crystal & space group & case & theory & result \\
\hline
tetragonal CeFeCoP2 & I-4m2 & - & DFT (LDA) & DOS within ~0.2 eV of EF 1.195 states/eV per atom \\
cubic TiMoRe2 & Fm-3m & -2% equibiaxial strain in (110) & DFT (PBE) & DOS within ~0.2 eV of EF 0.397 states/eV per atom; average band velocity magnitude at EF 4.118 10⁵ m/s; strain energy 19.89 meV per atom; direction-averaged in-plane stress σip (positive for tension) -10.80 GPa \\